Simulation summary

Task: estimate the r2SCAN+rVV10 on rev-vdW-DF2 geometries result for an ordered monolayer of the thiol C11H22S (R-SH → RS* + ½ H2, R = undec-10-enyl) on adsorbate-free RuAl(110) (3.19 × 10¹⁴ molecules/cm², 2 per cell) (remark: not checked against measurements; r2SCAN+rVV10's magnetism here may be an artefact).
Answer: per-molecule reaction energy ΔEr (from the uncoated surface and gaseous reactant, ΔEr < 0 favorable) -3.00 eV and substrate work function before coating 4.82 eV

Task: estimate the BEEF-vdW on rev-vdW-DF2 geometries result for an ordered monolayer of the alcohol C4H10O (R-OH → RO* + ½ H2, R = butyl) on clean rhodium (111) surface (4.6 × 10¹⁴ molecules/cm², 2 per cell) (remark: not checked against measurements).
Answer: per-molecule reaction energy ΔEr (from the uncoated surface and gaseous reactant, ΔEr < 0 favorable) -0.18 eV and substrate work function before coating 5.36 eV

Q: What does BEEF-vdW on rev-vdW-DF2 geometries give for an ordered monolayer of the silanetriol C12H28O3Si (O-H* + R-Si(OH)3 → O-Si(OH)2R* + H2O, R = dodecyl) on α-Al2O3(1-102), hydroxylated with 4.1 singly coordinated (terminal) OH and 4.1 bridging OH per nm² (4.11 × 10¹⁴ molecules/cm², 1 per cell) (remark: not checked against measurements; the silanes aren't cross-linked; protons moved, so the layer isn't quite the equation's product)?
A: The per-molecule reaction energy ΔEr (from the uncoated surface and gaseous reactant, ΔEr < 0 favorable) is -2.08 eV.

Q: What does rev-vdW-DF2 give for an ordered monolayer of the alcohol C18H38O (R-OH → RO* + H*, R = octadecyl, H* on a surface anion) on adsorbate-free AlN(10-10) (2.59 × 10¹⁴ molecules/cm², 2 per cell) (remark: not checked against measurements)?
A: The per-molecule reaction energy ΔEr (from the uncoated surface and gaseous reactant, ΔEr < 0 favorable) is -4.56 eV and the ΔE_rxn per unit area (vs uncoated surface + gas, negative if exothermic) is -11.8 eV/nm².

Q: What does BEEF-vdW on rev-vdW-DF2 geometries give for an ordered monolayer of the phosphonic acid C6H6F9O3P (R-PO(OH)2 → RPO3H* + ½ H2, R = 1H,1H,2H,2H-perfluorohexyl) on bare Au(111) (2.75 molecules per nm², 1 per cell) (remark: not checked against measurements; without the herringbone reconstruction)?
A: The per-molecule reaction energy ΔEr (from the uncoated surface and gaseous reactant, ΔEr < 0 favorable) is -0.47 eV and the substrate work function before coating is 5.37 eV.

Task: estimate the optB88-vdW on rev-vdW-DF2 geometries result for an ordered monolayer of the carboxylic acid C12H25NO2 (R-COOH → RCOO* + ½ H2, R = 11-aminoundecyl) on clean silver (111) surface (4.63 × 10¹⁴ molecules/cm², 1 per cell) (remark: not checked against measurements).
Answer: per-molecule reaction energy ΔEr (from the uncoated surface and gaseous reactant, ΔEr < 0 favorable) -1.69 eV

Task: estimate the optB88-vdW on rev-vdW-DF2 geometries result for an ordered monolayer of the sulfonic acid C18H38O3S (R-SO3H → RSO3* + H*, R = octadecyl, H* on a surface anion) on clean rutile TiO2 (110) surface (2.61 × 10¹⁴ molecules/cm², 1 per cell) (remark: not checked against measurements; sensitive to the slab's thickness).
Answer: per-molecule reaction energy ΔEr (from the uncoated surface and gaseous reactant, ΔEr < 0 favorable) -4.29 eV

Q: What does rev-vdW-DF2 give for an ordered monolayer of the silanetriol C11H27NO3Si (O-H* + R-Si(OH)3 → O-Si(OH)2R* + H2O, R = 11-aminoundecyl) on 4H-SiC(0001), with one OH on each top Si atom (4.88 molecules per nm², 2 per cell) (remark: not checked against measurements; on the hexagonally stacked one of this polytype's two terraces; the silanes aren't cross-linked)?
A: The per-molecule reaction energy ΔEr (from the uncoated surface and gaseous reactant, ΔEr < 0 favorable) is -0.81 eV and the ΔE_rxn per unit area (vs uncoated surface + gas, negative if exothermic) is -4.0 eV/nm².

Q: What does rev-vdW-DF2 give for an ordered monolayer of C6H6O (R-OH → RO* + H*, R = phenyl, H* on a surface anion) on clean rutile GeO2 (110) surface (3.74 × 10¹⁴ molecules/cm², 2 per cell) (remark: not checked against measurements; sensitive to the slab's thickness)?
A: The per-molecule reaction energy ΔEr (from the uncoated surface and gaseous reactant, ΔEr < 0 favorable) is -1.49 eV and the ΔE_rxn per unit area (vs uncoated surface + gas, negative if exothermic) is -5.6 eV/nm².

Task: estimate the optB88-vdW on rev-vdW-DF2 geometries result for an ordered monolayer of the phosphonic acid C18H39O3P (R-PO(OH)2 → RPO3H* + H*, R = octadecyl, H* on a surface anion) on adsorbate-free hexagonal-phase La2O3(0001) (3.74 × 10¹⁴ molecules/cm², 2 per cell) (remark: not checked against measurements; protons moved, so the layer isn't quite the equation's product; includes a rearrangement of the surface).
Answer: per-molecule reaction energy ΔEr (from the uncoated surface and gaseous reactant, ΔEr < 0 favorable) -5.63 eV

Q: What does BEEF-vdW on rev-vdW-DF2 geometries give for an ordered monolayer of the phosphonic acid C4H11O3P (R-PO(OH)2 → RPO3H* + H*, R = butyl, H* on a surface anion) on clean rutile SnO2 (110) surface (4.66 × 10¹⁴ molecules/cm², 2 per cell) (remark: not checked against measurements; sensitive to the slab's thickness; not every molecule is bonded to the surface; protons moved, so the layer isn't quite the equation's product)?
A: The per-molecule reaction energy ΔEr (from the uncoated surface and gaseous reactant, ΔEr < 0 favorable) is -2.26 eV.

Q: What does r2SCAN+rVV10 on rev-vdW-DF2 geometries give for an ordered monolayer of the carboxylic acid C11H5F17O2 (R-COOH → RCOO* + ½ H2, R = 1H,1H,2H,2H-perfluorodecyl) on bare Al(111) (2.9 molecules per nm², 1 per cell) (remark: not checked against measurements; a thicker slab binds a little more weakly)?
A: The per-molecule reaction energy ΔEr (from the uncoated surface and gaseous reactant, ΔEr < 0 favorable) is -2.58 eV.

Q: What does r2SCAN+rVV10 on rev-vdW-DF2 geometries give for an ordered monolayer of the amine C10H6F17N (R-NH2 → RNH2*, R = 1H,1H,2H,2H-perfluorodecyl) on clean tantalum (110) surface (3.72 × 10¹⁴ molecules/cm², 2 per cell) (remark: not checked against measurements)?
A: The per-molecule reaction energy ΔEr (from the uncoated surface and gaseous reactant, ΔEr < 0 favorable) is -1.97 eV and the substrate work function before coating is 5.01 eV.

Task: estimate the rev-vdW-DF2 result for an ordered monolayer of the sulfonic acid C6H6O3S (R-SO3H → RSO3* + ½ H2, R = phenyl) on clean ruthenium (0001) surface (3.97 × 10¹⁴ molecules/cm², 2 per cell) (remark: not checked against measurements).
Answer: per-molecule reaction energy ΔEr (from the uncoated surface and gaseous reactant, ΔEr < 0 favorable) -2.11 eV, ΔE_rxn per unit area (vs uncoated surface + gas, negative if exothermic) -8.4 eV/nm² and substrate work function before coating 5.34 eV

Q: What does r2SCAN+rVV10 on rev-vdW-DF2 geometries give for an ordered monolayer of the thiol C12H10S (R-SH → RS* + H*, R = biphenyl-4-yl, H* on a surface anion) on bare GaN(10-10) (2.43 molecules per nm², 2 per cell) (remark: not checked against measurements)?
A: The per-molecule reaction energy ΔEr (from the uncoated surface and gaseous reactant, ΔEr < 0 favorable) is -3.74 eV.

Task: estimate the optB88-vdW on rev-vdW-DF2 geometries result for an ordered monolayer of the thiol C8H18S (R-SH → RS* + H*, R = octyl, H* on a surface anion) on clean monoclinic ZrO2(001) (3.73 × 10¹⁴ molecules/cm², 1 per cell) (remark: not checked against measurements; the surface may rebuild to a lower form).
Answer: per-molecule reaction energy ΔEr (from the uncoated surface and gaseous reactant, ΔEr < 0 favorable) -2.32 eV

Task: estimate the BEEF-vdW on rev-vdW-DF2 geometries result for an ordered monolayer of the alkene C8H3F5 (Si-H* + R-CH=CH2 → Si-CH2CH2R*, R = pentafluorophenyl) on Si(111), with one H on each top Si atom (3.91 molecules per nm², 2 per cell) (remark: not checked against measurements).
Answer: per-molecule reaction energy ΔEr (from the uncoated surface and gaseous reactant, ΔEr < 0 favorable) -1.65 eV

Task: estimate the r2SCAN+rVV10 on rev-vdW-DF2 geometries result for an ordered monolayer of the alcohol C12H26O (R-OH → RO* + H*, R = dodecyl, H* on a surface anion) on bare tetragonal SrTiO3(001), SrO-ended (4.95 × 10¹⁴ molecules/cm², 3 per cell) (remark: not checked against measurements).
Answer: per-molecule reaction energy ΔEr (from the uncoated surface and gaseous reactant, ΔEr < 0 favorable) -2.28 eV

Q: What does rev-vdW-DF2 give for an ordered monolayer of the amine C10H6F17N (R-NH2 → RNH2*, R = 1H,1H,2H,2H-perfluorodecyl) on bare WC(0001), ending in W (3.42 × 10¹⁴ molecules/cm², 1 per cell) (remark: not checked against measurements)?
A: The per-molecule reaction energy ΔEr (from the uncoated surface and gaseous reactant, ΔEr < 0 favorable) is -1.97 eV, the ΔE_rxn per unit area (vs uncoated surface + gas, negative if exothermic) is -6.7 eV/nm² and the substrate work function before coating is 5.16 eV.

Q: What does rev-vdW-DF2 give for an ordered monolayer of the thiol C7H8S (R-SH → RS* + H*, R = benzyl, H* on a surface anion) on bare ZnO(10-10) in the wurtzite structure (2.98 × 10¹⁴ molecules/cm², 1 per cell) (remark: not checked against measurements)?
A: The per-molecule reaction energy ΔEr (from the uncoated surface and gaseous reactant, ΔEr < 0 favorable) is -2.29 eV and the ΔE_rxn per unit area (vs uncoated surface + gas, negative if exothermic) is -6.8 eV/nm².

Q: What does rev-vdW-DF2 give for an ordered monolayer of the thiol C6H5F9S (R-SH → RS* + ½ H2, R = 1H,1H,2H,2H-perfluorohexyl) on clean platinum (111) surface (3.75 × 10¹⁴ molecules/cm², 1 per cell) (remark: not checked against measurements)?
A: The per-molecule reaction energy ΔEr (from the uncoated surface and gaseous reactant, ΔEr < 0 favorable) is -1.99 eV, the ΔE_rxn per unit area (vs uncoated surface + gas, negative if exothermic) is -7.5 eV/nm² and the substrate work function before coating is 5.97 eV.

Q: What does rev-vdW-DF2 give for an ordered monolayer of the alkene C6H12 (C-H* + R-CH=CH2 → C-CH2CH2R*, R = butyl) on diamond(111), with one H on each top C atom (5.21 molecules per nm², 2 per cell) (remark: not checked against measurements)?
A: The per-molecule reaction energy ΔEr (from the uncoated surface and gaseous reactant, ΔEr < 0 favorable) is -0.63 eV and the ΔE_rxn per unit area (vs uncoated surface + gas, negative if exothermic) is -3.3 eV/nm².